DFT results

crystal, space group, case, functional, lowest optical phonon at the zone centre (negative if imaginary) [cm⁻¹]
SiGe, Pmna, -1% biaxial strain in the (001) plane, Tersoff (force field), 119.3
Cu3Ag2Pt, "Cm, #8", -, EAM (force field), 64.26
Sb3AsSe3, "R3m, #160", using the Tl3AsSe3 cell parameters, DFT (PBEsol), 37.85
BiSbTe3, "R3m, #160", -, DFT-LDA, 47.61
gallium telluride, -, "2D sheet, strained -2.4% along both in-plane axes", DFT-LDA, 43.98
MoW2Si6, "C222, #21", -, PET-OMat-S (machine-learned potential), 141.8
Sc3YGaN5, R3m, -, DFT (PBE), 79.34
MoReS4, -, "sheet, +1% biaxial strain in its plane", PET-OMAD-S (machine-learned potential), 103.3